DFT results

| Crystal | Space group | Case | Method | Remark | Displacement of the Er atom from the lattice site (charge +1) [Å] |
|---|---|---|---|---|---|
| anatase TiO2 | I41/amd | Er on Ti's site | r2SCAN meta-GGA | this charge state isn't settled | 0.18 |
| ordered Hf0.5Zr0.5O2 | Cmmm, no. 65 | substitutional Er impurity at the Hf site (ErHf) | DD-RSH-CAM | - | 0.12 |